Simulation summary

the second transition state in the aqueous cleavage of the Si-O bond of SiF2-O in the ring SiF2O(SiH2O)2 (a cluster model of strained SiO2) by F⁻, 3 further explicit waters, etchant at 1 mol/L, associative path; at this point: Si-O forms | B3LYP-D4/C-PCM | Si–O distance to the leaving group 1.720 Å | imag. freq. (abs. value) 84 cm-1 | bond-forming Si–O distance 3.055 Å | entering group–reaction centre–leaving group angle 81 °
body-centred cubic Mo(110) / melt-quenched MoO₃ / body-centred cubic Mo(110) structure with a MoO₃ thickness near 7 Å, mean of 3 small samples, listed from the bottom up, close-packed rows parallel | r2SCAN (remark: this method missed its lab check; a learned potential made the glass; the film has reacted with the leads) | rigid-separation work at the weakest cleavage plane 2.52 J m-2 | relaxed W_sep at the weakest rigid cut 1.26 J m-2